Relaxed structures from a DFT study of the reaction O-H* + ZrCp(NMe2)3 → O-Zr(C5H5)(NMe2)2* + HNMe2 (first ligand exchange) on hydroxylated wurtzite ZnO(10-10), with 3.0 terminal OH, 3.0 bridging OH and 3.0 H2O per nm²

They can include metastable forms and reference structures, such as a clean host or a free molecule. Learned potentials proposed many of the starting structures, and made any amorphous part.

A slab (C11H55N3O80Zn64Zr), relaxed in r2SCAN+rVV10 with the first 88 atoms held:
214
Lattice="12.9027 0 0 0 10.3924 0 0 0 32.5" pbc="T T F"
H 1.854 4.167 6.003
H 8.318 4.17 6.008
H 1.847 9.373 6
H 8.319 9.37 6.008
H 6.069 4.037 6.57
H 12.515 4.037 6.569
H 6.075 9.238 6.571
H 12.517 9.236 6.568
O 1.286 4.003 6.761
O 5.088 4.026 6.765
O 7.744 4.007 6.762
O 11.533 4.026 6.764
O 1.282 9.206 6.76
O 5.092 9.226 6.764
O 7.747 9.205 6.763
O 11.533 9.224 6.76
H 4.942 3.122 7.176
H 11.389 3.121 7.174
H 4.946 8.321 7.171
H 11.388 8.32 7.169
H 1.544 2.453 7.562
H 7.999 2.456 7.565
H 1.546 7.647 7.561
H 8.002 7.651 7.565
O 4.84 1.925 8.349
O 11.291 1.925 8.347
Zn 1.596 5.087 8.326
Zn 8.048 5.091 8.327
O 4.841 7.121 8.347
O 11.292 7.121 8.347
Zn 1.595 10.286 8.326
Zn 8.048 10.287 8.33
Zn 4.858 0.016 8.388
Zn 11.307 0.016 8.384
O 1.598 1.899 8.387
O 8.049 1.902 8.389
Zn 4.857 5.212 8.388
Zn 11.308 5.212 8.388
O 1.599 7.095 8.386
O 8.051 7.097 8.39
Zn 3.285 2.573 9.286
Zn 6.37 2.577 9.334
Zn 9.738 2.574 9.289
Zn 12.822 2.575 9.333
O 3.223 4.545 9.29
O 9.675 4.546 9.292
Zn 3.287 7.769 9.285
Zn 6.372 7.772 9.333
Zn 9.739 7.77 9.288
Zn 12.823 7.772 9.332
O 3.223 9.742 9.289
O 9.676 9.742 9.292
O 0.008 4.541 9.365
O 6.46 4.542 9.366
O 0.007 9.737 9.365
O 6.46 9.737 9.367
O 3.217 1.942 11.145
O 9.669 1.943 11.146
O 3.217 7.139 11.144
O 9.669 7.139 11.147
O 0 1.941 11.18
O 6.451 1.942 11.181
Zn 0.002 5.164 11.217
Zn 3.221 5.161 11.169
Zn 6.453 5.164 11.218
Zn 9.673 5.161 11.171
O 0 7.138 11.18
O 6.451 7.138 11.181
Zn 0.001 10.359 11.217
Zn 3.221 10.357 11.169
Zn 6.452 10.36 11.218
Zn 9.673 10.357 11.171
Zn 1.617 2.58 12.08
Zn 4.825 2.575 12.082
Zn 8.068 2.58 12.08
Zn 11.278 2.576 12.082
O 1.624 4.546 12.136
O 4.824 4.545 12.131
O 8.075 4.546 12.136
O 11.277 4.545 12.132
Zn 1.617 7.776 12.079
Zn 4.826 7.771 12.081
Zn 8.068 7.777 12.08
Zn 11.279 7.772 12.082
O 1.623 9.742 12.136
O 4.824 9.74 12.131
O 8.075 9.743 12.136
O 11.276 9.74 12.132
Zn 1.624 0.004 13.982
O 1.608 1.972 13.956
O 4.836 1.96 13.958
O 8.035 1.964 13.954
O 11.296 1.965 13.954
Zn 1.617 5.198 13.976
Zn 4.834 5.186 13.984
Zn 8.046 5.192 13.982
Zn 11.29 5.198 13.971
O 1.607 7.165 13.956
O 4.851 7.16 13.973
O 8.055 7.16 13.967
O 11.3 7.166 13.965
Zn 4.841 10.378 13.983
Zn 8.047 10.383 13.99
Zn 11.291 10.384 13.978
Zn 9.661 2.591 14.845
Zn 0.002 2.577 14.9
Zn 3.224 2.588 14.892
Zn 6.436 2.588 14.921
O -0.001 4.559 14.918
O 3.213 4.564 14.919
O 6.447 4.569 14.938
O 9.677 4.567 14.901
Zn 0.008 7.811 14.9
Zn 3.224 7.787 14.889
Zn 6.458 7.764 14.95
Zn 9.674 7.786 14.886
O 6.446 9.739 14.928
O 0.011 9.782 14.921
O 3.222 9.759 14.917
O 9.672 9.752 14.888
Zn 9.758 0 16.729
O 3.206 1.981 16.746
O 9.679 1.973 16.686
Zn 9.64 5.227 16.716
Zn 0.022 5.255 16.714
O 3.211 7.162 16.743
Zn 3.305 0.015 16.759
Zn 12.848 0.013 16.778
O 6.408 1.957 16.788
O 12.9 2.002 16.792
Zn 3.297 5.199 16.761
Zn 6.369 5.176 16.808
O 0.027 7.192 16.777
O 9.683 7.163 16.756
Zn 6.358 10.38 16.784
O 6.498 7.153 16.857
O 8.064 4.44 17.63
O 8.068 9.767 17.636
Zn 8.057 2.416 17.74
Zn 11.255 2.544 17.695
O 1.596 4.538 17.732
O 11.29 4.538 17.667
Zn 4.829 7.823 17.716
Zn 11.286 7.854 17.726
O 1.618 9.747 17.708
O 4.82 9.726 17.743
O 11.296 9.757 17.702
Zn 1.622 2.518 17.778
Zn 4.819 2.634 17.758
O 4.815 4.546 17.752
Zn 1.635 7.753 17.779
Zn 8.118 7.773 17.787
H 11.262 5.113 18.476
H 1.652 10.302 18.535
H 8.125 10.284 18.492
H 8.031 4.6 18.607
H 1.634 5.066 18.567
H 4.708 5.719 18.917
H 4.704 0.533 18.951
H 11.167 0.55 18.956
O 8.427 1.345 19.279
O 1.878 1.439 19.349
O 4.541 1.436 19.346
O 10.988 1.462 19.323
O 4.566 6.628 19.328
O 11.286 6.658 19.29
O 1.855 6.678 19.369
H 3.561 1.445 19.539
H 9.963 1.449 19.451
H 3.586 6.651 19.508
H 12.187 6.58 19.631
O 8.55 7.437 19.64
H 9.631 5.021 19.952
H 6.892 5.432 19.983
H 1.309 1.611 20.105
H 8.063 1.705 20.106
H 7.762 7.134 20.108
H 1.532 7 20.216
C 7.466 4.667 20.493
C 8.896 4.539 20.591
H 12.794 8.486 20.643
H 11.934 4.407 20.657
H 12.479 10.227 20.65
Zr 10.094 7.144 21.197
C 12.324 9.294 21.214
C 6.897 3.69 21.315
N 10.919 9.028 21.428
C 9.168 3.472 21.469
H 5.839 3.553 21.489
H 0.512 4.975 21.466
H 10.409 0.681 21.599
C 12.332 4.797 21.599
H 10.148 3.104 21.732
H 7.393 8.681 21.72
C 7.944 2.959 21.923
N 11.632 5.987 22.004
C 10.287 10.125 22.136
H 12.876 9.394 22.162
H 12.237 3.99 22.342
H 6.486 7.266 22.301
H 9.219 9.945 22.259
C 7.343 7.926 22.51
H 7.822 2.163 22.646
N 8.578 7.179 22.605
H 10.72 10.258 23.141
C 12.09 6.459 23.297
H 0.263 6.698 23.289
H 7.684 5.474 23.476
H 7.123 8.452 23.451
H 11.554 7.368 23.592
H 9.424 5.611 23.722
C 8.499 6.186 23.662
H 11.928 5.71 24.087
H 8.321 6.664 24.637

A slab (C11H55N3O80Zn64Zr), relaxed in r2SCAN+rVV10 with the first 88 atoms held:
214
Lattice="12.9027 0 0 0 10.3924 0 0 0 32.5" pbc="T T F"
H 1.854 4.167 6.003
H 8.318 4.17 6.008
H 1.847 9.373 6
H 8.319 9.37 6.008
H 6.069 4.037 6.57
H 12.515 4.037 6.569
H 6.075 9.238 6.571
H 12.517 9.236 6.568
O 1.286 4.003 6.761
O 5.088 4.026 6.765
O 7.744 4.007 6.762
O 11.533 4.026 6.764
O 1.282 9.206 6.76
O 5.092 9.226 6.764
O 7.747 9.205 6.763
O 11.533 9.224 6.76
H 4.942 3.122 7.176
H 11.389 3.121 7.174
H 4.946 8.321 7.171
H 11.388 8.32 7.169
H 1.544 2.453 7.562
H 7.999 2.456 7.565
H 1.546 7.647 7.561
H 8.002 7.651 7.565
O 4.84 1.925 8.349
O 11.291 1.925 8.347
Zn 1.596 5.087 8.326
Zn 8.048 5.091 8.327
O 4.841 7.121 8.347
O 11.292 7.121 8.347
Zn 1.595 10.286 8.326
Zn 8.048 10.287 8.33
Zn 4.858 0.016 8.388
Zn 11.307 0.016 8.384
O 1.598 1.899 8.387
O 8.049 1.902 8.389
Zn 4.857 5.212 8.388
Zn 11.308 5.212 8.388
O 1.599 7.095 8.386
O 8.051 7.097 8.39
Zn 3.285 2.573 9.286
Zn 6.37 2.577 9.334
Zn 9.738 2.574 9.289
Zn 12.822 2.575 9.333
O 3.223 4.545 9.29
O 9.675 4.546 9.292
Zn 3.287 7.769 9.285
Zn 6.372 7.772 9.333
Zn 9.739 7.77 9.288
Zn 12.823 7.772 9.332
O 3.223 9.742 9.289
O 9.676 9.742 9.292
O 0.008 4.541 9.365
O 6.46 4.542 9.366
O 0.007 9.737 9.365
O 6.46 9.737 9.367
O 3.217 1.942 11.145
O 9.669 1.943 11.146
O 3.217 7.139 11.144
O 9.669 7.139 11.147
O 0 1.941 11.18
O 6.451 1.942 11.181
Zn 0.002 5.164 11.217
Zn 3.221 5.161 11.169
Zn 6.453 5.164 11.218
Zn 9.673 5.161 11.171
O 0 7.138 11.18
O 6.451 7.138 11.181
Zn 0.001 10.359 11.217
Zn 3.221 10.357 11.169
Zn 6.452 10.36 11.218
Zn 9.673 10.357 11.171
Zn 1.617 2.58 12.08
Zn 4.825 2.575 12.082
Zn 8.068 2.58 12.08
Zn 11.278 2.576 12.082
O 1.624 4.546 12.136
O 4.824 4.545 12.131
O 8.075 4.546 12.136
O 11.277 4.545 12.132
Zn 1.617 7.776 12.079
Zn 4.826 7.771 12.081
Zn 8.068 7.777 12.08
Zn 11.279 7.772 12.082
O 1.623 9.742 12.136
O 4.824 9.74 12.131
O 8.075 9.743 12.136
O 11.276 9.74 12.132
Zn 1.624 0.006 13.982
O 1.605 1.975 13.957
O 4.831 1.96 13.956
O 8.033 1.965 13.955
O 11.296 1.962 13.954
Zn 1.618 5.198 13.977
Zn 4.836 5.187 13.985
Zn 8.049 5.19 13.984
Zn 11.292 5.197 13.974
O 1.608 7.164 13.953
O 4.851 7.159 13.971
O 8.054 7.156 13.963
O 11.3 7.165 13.965
Zn 4.838 10.377 13.983
Zn 8.041 10.383 13.989
Zn 11.29 10.378 13.985
Zn 3.22 2.59 14.893
Zn 6.432 2.589 14.914
Zn 9.663 2.578 14.853
Zn 12.901 2.57 14.909
O 0.002 4.551 14.911
O 3.216 4.565 14.92
O 6.448 4.569 14.941
O 9.677 4.554 14.894
Zn 0.009 7.821 14.898
Zn 3.223 7.786 14.889
Zn 9.673 7.791 14.884
O 6.44 9.733 14.922
O 0.017 9.79 14.918
O 3.222 9.758 14.915
O 9.662 9.754 14.878
Zn 6.459 7.758 14.951
O 3.197 1.98 16.746
O 9.678 1.964 16.7
Zn 9.646 5.217 16.708
Zn 0.033 5.252 16.707
O 9.67 7.148 16.744
O 3.214 7.16 16.742
Zn 9.754 10.381 16.738
Zn 3.299 0.014 16.758
Zn 12.834 0.01 16.795
O 6.395 1.95 16.777
O 12.89 2.007 16.811
Zn 3.303 5.199 16.764
Zn 6.376 5.172 16.813
O 0.039 7.185 16.764
Zn 6.348 10.371 16.777
O 6.495 7.146 16.858
O 8.075 4.428 17.634
O 11.301 4.562 17.648
O 11.283 9.734 17.642
O 8.052 9.753 17.624
Zn 8.041 2.405 17.719
Zn 11.254 2.53 17.705
O 1.605 4.537 17.736
Zn 4.829 7.822 17.719
Zn 11.284 7.85 17.697
O 1.619 9.749 17.705
O 4.814 9.725 17.742
Zn 1.619 2.517 17.789
Zn 4.811 2.63 17.753
O 4.821 4.542 17.755
Zn 1.634 7.756 17.773
Zn 8.119 7.761 17.789
H 11.267 5.135 18.456
H 1.656 10.3 18.533
H 8.111 10.258 18.484
H 8.054 4.582 18.613
H 1.634 5.069 18.569
H 4.708 0.529 18.945
H 4.702 5.72 18.925
O 8.382 1.33 19.277
O 4.549 1.433 19.343
O 4.559 6.629 19.331
O 11.298 6.69 19.29
O 1.894 1.438 19.355
O 1.847 6.692 19.371
H 3.569 1.442 19.541
H 9.801 1.619 19.466
O 10.766 2.049 19.535
H 3.579 6.655 19.513
H 12.207 6.618 19.614
O 8.568 7.444 19.639
H 6.952 5.328 19.943
H 1.319 1.582 20.111
H 7.967 1.677 20.087
H 10.554 2.792 20.133
H 9.692 5.145 20.118
H 7.805 7.099 20.12
H 12.173 0.047 20.209
H 1.515 7.024 20.21
H 12.669 8.748 20.319
C 7.545 4.604 20.493
C 8.96 4.601 20.707
H 12.025 4.585 20.743
C 12.223 9.574 20.886
Zr 10.157 7.312 21.187
C 6.989 3.592 21.294
H 5.935 3.37 21.385
N 10.911 9.214 21.381
H 10.204 0.806 21.597
C 9.246 3.587 21.642
H 0.592 5.149 21.562
C 12.407 4.994 21.684
H 7.515 8.79 21.697
H 0.009 9.817 21.712
C 8.033 2.968 22.002
N 11.719 6.207 22.038
H 10.214 3.366 22.073
C 10.343 10.281 22.18
H 6.595 7.373 22.255
H 12.293 4.21 22.451
C 7.443 8.038 22.488
N 8.681 7.298 22.626
H 9.374 9.986 22.584
H 7.92 2.185 22.739
H 10.997 0.138 23.031
H 0.392 6.962 23.248
C 12.217 6.736 23.296
H 7.19 8.567 23.419
H 7.788 5.585 23.485
H 11.696 7.662 23.56
C 8.581 6.317 23.691
H 9.516 5.766 23.792
H 12.07 6.027 24.124
H 8.357 6.802 24.652

A slab (C11H55N3O80Zn64Zr), relaxed in r2SCAN+rVV10 with the first 88 atoms held:
214
Lattice="12.9027 0 0 0 10.3924 0 0 0 32.5" pbc="T T F"
H 1.854 4.167 6.003
H 8.318 4.17 6.008
H 1.847 9.373 6
H 8.319 9.37 6.008
H 6.069 4.037 6.57
H 12.515 4.037 6.569
H 6.075 9.238 6.571
H 12.517 9.236 6.568
O 1.286 4.003 6.761
O 5.088 4.026 6.765
O 7.744 4.007 6.762
O 11.533 4.026 6.764
O 1.282 9.206 6.76
O 5.092 9.226 6.764
O 7.747 9.205 6.763
O 11.533 9.224 6.76
H 4.942 3.122 7.176
H 11.389 3.121 7.174
H 4.946 8.321 7.171
H 11.388 8.32 7.169
H 1.544 2.453 7.562
H 7.999 2.456 7.565
H 1.546 7.647 7.561
H 8.002 7.651 7.565
O 4.84 1.925 8.349
O 11.291 1.925 8.347
Zn 1.596 5.087 8.326
Zn 8.048 5.091 8.327
O 4.841 7.121 8.347
O 11.292 7.121 8.347
Zn 1.595 10.286 8.326
Zn 8.048 10.287 8.33
Zn 4.858 0.016 8.388
Zn 11.307 0.016 8.384
O 1.598 1.899 8.387
O 8.049 1.902 8.389
Zn 4.857 5.212 8.388
Zn 11.308 5.212 8.388
O 1.599 7.095 8.386
O 8.051 7.097 8.39
Zn 3.285 2.573 9.286
Zn 6.37 2.577 9.334
Zn 9.738 2.574 9.289
Zn 12.822 2.575 9.333
O 3.223 4.545 9.29
O 9.675 4.546 9.292
Zn 3.287 7.769 9.285
Zn 6.372 7.772 9.333
Zn 9.739 7.77 9.288
Zn 12.823 7.772 9.332
O 3.223 9.742 9.289
O 9.676 9.742 9.292
O 0.008 4.541 9.365
O 6.46 4.542 9.366
O 0.007 9.737 9.365
O 6.46 9.737 9.367
O 3.217 1.942 11.145
O 9.669 1.943 11.146
O 3.217 7.139 11.144
O 9.669 7.139 11.147
O 0 1.941 11.18
O 6.451 1.942 11.181
Zn 0.002 5.164 11.217
Zn 3.221 5.161 11.169
Zn 6.453 5.164 11.218
Zn 9.673 5.161 11.171
O 0 7.138 11.18
O 6.451 7.138 11.181
Zn 0.001 10.359 11.217
Zn 3.221 10.357 11.169
Zn 6.452 10.36 11.218
Zn 9.673 10.357 11.171
Zn 1.617 2.58 12.08
Zn 4.825 2.575 12.082
Zn 8.068 2.58 12.08
Zn 11.278 2.576 12.082
O 1.624 4.546 12.136
O 4.824 4.545 12.131
O 8.075 4.546 12.136
O 11.277 4.545 12.132
Zn 1.617 7.776 12.079
Zn 4.826 7.771 12.081
Zn 8.068 7.777 12.08
Zn 11.279 7.772 12.082
O 1.623 9.742 12.136
O 4.824 9.74 12.131
O 8.075 9.743 12.136
O 11.276 9.74 12.132
O 8.068 1.963 13.949
O 8.059 7.152 13.94
O 1.627 1.964 13.953
O 4.822 1.963 13.958
O 11.283 1.957 13.955
Zn 1.632 5.197 13.988
Zn 4.829 5.178 13.991
Zn 8.061 5.186 13.991
Zn 11.284 5.189 13.978
O 1.618 7.165 13.963
O 4.81 7.152 13.961
O 11.292 7.159 13.958
Zn 1.619 10.385 13.99
Zn 4.82 10.381 13.984
Zn 8.059 10.389 13.985
Zn 11.281 10.378 13.983
Zn 0.005 2.592 14.862
Zn 3.224 2.59 14.924
Zn 6.45 2.592 14.877
Zn 9.67 2.566 14.908
O 9.677 4.539 14.902
O 0.008 4.569 14.905
O 6.452 4.564 14.918
Zn 0.006 7.771 14.906
Zn 3.219 7.773 14.944
Zn 6.441 7.765 14.884
Zn 9.661 7.791 14.87
O 0 9.745 14.901
O 3.215 9.749 14.93
O 6.446 9.74 14.883
O 9.667 9.764 14.922
O 3.217 4.566 14.951
Zn 12.812 0.001 16.74
O 6.475 1.931 16.712
O 0.005 1.97 16.713
Zn 9.739 5.184 16.737
Zn 12.833 5.203 16.745
O 9.66 7.148 16.71
O 6.457 7.16 16.735
Zn 6.376 10.357 16.733
O 3.22 1.945 16.789
O 9.673 1.963 16.787
Zn 3.346 5.225 16.804
Zn 6.374 5.2 16.792
O 0.001 7.165 16.792
O 3.191 7.182 16.829
Zn 3.294 10.363 16.786
Zn 9.72 10.383 16.782
Zn 1.605 2.483 17.739
Zn 4.867 2.597 17.682
Zn 11.299 2.628 17.683
O 1.618 4.525 17.699
O 4.849 4.488 17.715
O 8.079 4.509 17.685
O 11.299 4.542 17.718
Zn 11.249 7.841 17.656
O 1.589 9.749 17.696
O 4.844 9.735 17.729
O 8.05 9.689 17.688
O 11.28 9.746 17.724
Zn 8.044 2.506 17.757
Zn 1.61 7.732 17.808
Zn 8.049 7.671 17.75
Zn 4.876 7.815 17.825
H 8.134 5.082 18.501
H 8 10.242 18.511
H 1.543 10.312 18.513
H 1.603 4.949 18.571
H 11.154 5.679 18.797
H 4.957 0.513 18.869
H 11.373 0.559 18.915
H 4.973 5.842 19.067
O 1.265 1.449 19.332
O 5.091 1.412 19.311
O 7.752 1.415 19.321
O 11.524 1.463 19.32
O 8.39 6.604 19.319
O 11.058 6.583 19.259
O 5.01 6.76 19.392
H 6.072 1.433 19.506
H 12.512 1.474 19.502
H 10.095 6.625 19.52
H 0.202 6.989 19.567
O 1.169 7.089 19.612
H 0.172 4.397 19.916
H 7.662 6.681 19.946
H 8.329 1.581 20.07
H 1.759 1.709 20.115
H 2.488 9.137 20.191
H 12.846 9.174 20.168
H 2.867 4.27 20.335
H 3.843 7.146 20.453
H 11.137 8.857 20.516
H 4.177 9.453 20.628
C 0.692 4.419 20.864
C 3.233 9.021 20.978
C 12.126 9.015 20.973
C 2.089 4.347 21.086
N 3.403 7.593 21.307
H 12.063 9.951 21.549
Zr 1.316 6.744 21.848
N 12.517 7.912 21.821
H 5.407 7.815 21.925
H 2.905 9.575 21.861
C 0.051 4.549 22.113
H 11.888 4.636 22.265
C 4.455 7.456 22.328
H 10.557 7.389 22.409
C 2.306 4.424 22.48
H 4.571 6.408 22.602
C 11.518 7.697 22.848
H 3.268 4.385 22.969
C 1.048 4.552 23.116
H 4.189 8.026 23.216
H 11.334 8.615 23.428
H 0.863 9.332 23.391
H 11.836 6.926 23.553
N 1.721 7.448 23.793
H 0.874 4.634 24.177
C 1.42 8.818 24.174
H 2.338 9.395 24.377
H 2.763 5.823 24.661
C 2.407 6.822 24.906
H 0.824 8.851 25.099
H 3.281 7.409 25.229
H 1.748 6.744 25.786

A slab (C11H55N3O80Zn64Zr), relaxed in r2SCAN+rVV10 with the first 88 atoms held:
214
Lattice="12.9027 0 0 0 10.3924 0 0 0 32.5" pbc="T T F"
H 1.854 4.167 6.003
H 8.318 4.17 6.008
H 1.847 9.373 6
H 8.319 9.37 6.009
H 6.069 4.037 6.57
H 12.515 4.037 6.569
H 6.075 9.238 6.571
H 12.516 9.236 6.568
O 1.286 4.004 6.761
O 5.088 4.026 6.765
O 7.744 4.007 6.762
O 11.533 4.026 6.764
O 1.282 9.206 6.76
O 5.092 9.226 6.764
O 7.748 9.205 6.763
O 11.533 9.224 6.76
H 4.942 3.122 7.176
H 11.389 3.121 7.174
H 4.946 8.321 7.171
H 11.388 8.32 7.169
H 1.544 2.453 7.562
H 7.999 2.456 7.565
H 1.546 7.647 7.561
H 8.002 7.651 7.565
O 4.84 1.925 8.349
O 11.291 1.925 8.347
Zn 1.596 5.087 8.326
Zn 8.048 5.091 8.327
O 4.842 7.121 8.347
O 11.292 7.121 8.347
Zn 1.596 10.286 8.326
Zn 8.048 10.287 8.33
Zn 4.858 0.016 8.388
Zn 11.308 0.016 8.384
O 1.598 1.9 8.387
O 8.049 1.902 8.39
Zn 4.858 5.212 8.388
Zn 11.308 5.212 8.388
O 1.599 7.095 8.386
O 8.051 7.097 8.39
Zn 3.285 2.573 9.286
Zn 6.37 2.577 9.334
Zn 9.738 2.574 9.288
Zn 12.822 2.575 9.333
O 3.223 4.545 9.29
O 9.675 4.546 9.292
Zn 3.287 7.769 9.285
Zn 6.372 7.772 9.333
Zn 9.739 7.77 9.288
Zn 12.823 7.772 9.332
O 3.223 9.742 9.289
O 9.676 9.742 9.292
O 0.008 4.541 9.365
O 6.46 4.542 9.366
O 0.007 9.737 9.365
O 6.46 9.737 9.367
O 3.217 1.942 11.145
O 9.669 1.943 11.146
O 3.217 7.139 11.144
O 9.669 7.139 11.147
O 0 1.941 11.18
O 6.451 1.942 11.182
Zn 0.002 5.164 11.217
Zn 3.221 5.161 11.169
Zn 6.453 5.164 11.218
Zn 9.673 5.161 11.171
O 0 7.138 11.18
O 6.451 7.138 11.181
Zn 0.001 10.359 11.217
Zn 3.221 10.357 11.169
Zn 6.452 10.36 11.218
Zn 9.673 10.357 11.171
Zn 1.617 2.58 12.08
Zn 4.825 2.576 12.082
Zn 8.068 2.58 12.08
Zn 11.278 2.576 12.082
O 1.624 4.546 12.136
O 4.824 4.545 12.131
O 8.075 4.546 12.136
O 11.277 4.545 12.132
Zn 1.617 7.776 12.079
Zn 4.826 7.771 12.081
Zn 8.068 7.777 12.08
Zn 11.279 7.772 12.082
O 1.624 9.742 12.136
O 4.824 9.74 12.131
O 8.075 9.743 12.136
O 11.276 9.74 12.132
O 1.592 7.156 13.949
O 8.053 7.159 13.95
O 1.596 1.964 13.955
O 4.84 1.961 13.958
O 8.05 1.963 13.954
O 11.296 1.959 13.958
Zn 1.606 5.187 13.992
Zn 4.837 5.181 13.985
Zn 8.061 5.19 13.987
Zn 11.296 5.184 13.985
O 4.843 7.153 13.95
O 11.296 7.156 13.958
Zn 1.604 10.388 13.988
Zn 4.84 10.382 13.982
Zn 8.062 10.387 13.989
Zn 11.294 10.379 13.985
Zn 3.215 2.582 14.883
Zn 6.448 2.579 14.916
Zn 9.671 2.581 14.878
Zn 12.9 2.581 14.923
O 0.001 4.558 14.936
O 3.22 4.553 14.904
O 6.455 4.556 14.919
O 9.674 4.554 14.9
Zn 3.216 7.78 14.861
Zn 6.449 7.778 14.904
Zn 9.67 7.781 14.875
Zn 12.901 7.774 14.922
O 0.002 9.753 14.933
O 3.22 9.754 14.899
O 6.453 9.756 14.924
O 9.674 9.754 14.906
O 3.207 1.956 16.733
O 9.665 1.962 16.729
Zn 9.748 5.19 16.742
O 3.214 7.155 16.701
O 9.659 7.156 16.723
Zn 3.295 10.384 16.744
O 6.445 1.965 16.795
O 12.896 1.963 16.802
Zn 3.296 5.19 16.752
Zn 6.385 5.187 16.775
Zn 12.841 5.185 16.8
O 6.449 7.159 16.776
O 12.897 7.16 16.801
Zn 6.385 10.386 16.782
Zn 9.754 10.389 16.752
Zn 12.834 10.382 16.793
Zn 4.813 2.628 17.708
Zn 11.267 2.635 17.714
O 1.62 4.505 17.701
O 4.838 4.535 17.721
O 8.069 4.513 17.687
O 11.278 4.546 17.739
Zn 8.065 7.706 17.749
Zn 4.815 7.833 17.675
Zn 11.264 7.829 17.702
O 1.62 9.706 17.696
O 4.832 9.741 17.727
O 8.07 9.713 17.691
O 11.283 9.737 17.741
Zn 1.62 2.502 17.773
Zn 8.072 2.507 17.762
Zn 1.63 7.7 17.76
H 1.686 5.088 18.514
H 8.108 5.069 18.511
H 1.671 10.264 18.519
H 8.118 10.267 18.516
H 4.727 0.52 18.894
H 11.182 0.539 18.916
H 11.128 5.728 18.881
H 4.779 5.752 18.88
O 1.914 1.412 19.341
O 4.588 1.421 19.323
O 8.377 1.425 19.328
O 11.041 1.442 19.33
O 1.988 6.566 19.263
O 8.338 6.62 19.321
O 10.975 6.63 19.307
O 4.612 6.652 19.288
H 3.612 6.628 19.441
H 3.612 1.433 19.533
H 10.061 1.458 19.529
H 9.989 6.644 19.492
H 1.3 1.534 20.072
H 7.801 1.589 20.079
H 1.641 6.847 20.134
H 7.754 6.785 20.066
H 1.107 3.8 20.424
H 4.871 4.259 20.502
H 0.268 8.798 20.529
H 2.714 8.961 20.588
H 3.3 3.526 20.829
H 12.187 5.676 20.963
C 4.171 3.979 21.303
C 0.737 4.053 21.407
C 0.311 8.452 21.577
C 2.691 8.577 21.621
C 12.683 5.05 21.689
H 5.595 6.197 21.755
H 12.335 7.832 21.754
H 3.626 8.031 21.777
H 4.673 3.201 21.901
N 1.534 7.724 21.853
N 3.807 5.125 22.109
H 0.231 9.35 22.207
H 2.691 9.45 22.292
C 1.153 3.478 22.633
C 5.013 5.781 22.591
Zr 1.983 5.882 22.746
H 1.895 2.703 22.755
H 5.661 5.073 23.13
C 12.502 5.096 23.091
H 4.772 6.596 23.278
H 11.842 5.766 23.624
C 0.446 4.123 23.676
N 2.445 6.569 24.635
H 1.494 8.431 24.562
H 0.543 3.918 24.732
H 3.446 4.771 25.06
C 1.97 7.768 25.286
C 3.095 5.675 25.568
H 2.796 8.319 25.761
H 3.972 6.149 26.035
H 1.237 7.546 26.078
H 2.423 5.363 26.384
